Calculated properties

Task: estimate the r²SCAN result for tetragonal Sn$_2$CGe (P-4m2, tetragonal) (under 1.5 GPa).
Answer: density of states at the Fermi level 0.090 states/eV per atom

Task: estimate the PBEsol result for cubic vanadium monoboride (Fm-3m, cubic) (under uniaxial strain of -2.25% in the [110] direction).
Answer: density of states at the Fermi level 0.265 states/eV per atom and mean Fermi velocity 4.380 10⁵ m/s

Task: estimate the PBE result for Cu2CdZnO4 (Cm).
Answer: density of states at the Fermi level 0.741 states/eV per atom, spin polarisation near the Fermi level -44.48 % and largest spin moment on one atom 0.526 μB

Q: What does PBE+rVV10L give for TaSTe (P-6m2)?
A: The density of states at the Fermi level is 1.381 states/eV per atom.

Task: estimate the r²SCAN result for TiWAl (P-6m2).
Answer: density of states at the Fermi level 0.397 states/eV per atom and mean Fermi velocity 5.321 10⁵ m/s

Q: What does PBE give for hexagonal SnGe (P6$_3$mc, hexagonal)?
A: The density of states at the Fermi level is 0.016 states/eV per atom.

Task: estimate the r²SCAN result for hexagonal NiZn (P-6m2, hexagonal).
Answer: density of states at the Fermi level 0.672 states/eV per atom

Task: estimate the LDA result for α-tin (Fd-3m, cubic) (under 6 GPa).
Answer: density of states at the Fermi level 0.025 states/eV per atom

Q: What does r²SCAN give for trigonal Ba$_2$TiNbSe$_6$ (P-3m1, trigonal)?
A: The density of states at the Fermi level is 0.115 states/eV per atom.

Q: What does PBEsol give for Ta2MoLi (Fm-3m) (on the lattice of Ta2MoZn)?
A: The density of states at the Fermi level is 0.831 states/eV per atom.

Task: estimate the LDA result for SnSSe (P63mc).
Answer: density of states at the Fermi level 0.377 states/eV per atom

Q: What does WC give for cubic CaGa$_5$ (F-43m, cubic)?
A: The density of states at the Fermi level is 0.593 states/eV per atom.

Q: What does r2SCAN+rVV10 give for trigonal Ge$_2$Sb$_2$O$_5$ (P-3m1, trigonal)?
A: The density of states at the Fermi level is 0.107 states/eV per atom.

Q: What does PBE+rVV10L give for aluminum?
A: The density of states at the Fermi level is 0.422 states/eV per atom.

Task: estimate the AM05 result for NaScBi2Sb2 (Pm) (remark: doubtful).
Answer: density of states at the Fermi level 0.503 states/eV per atom

Task: estimate the LDA result for trigonal Ta$_2$NbC$_3$ (P-3m1, trigonal) (under 1.5 GPa).
Answer: density of states at the Fermi level 0.288 states/eV per atom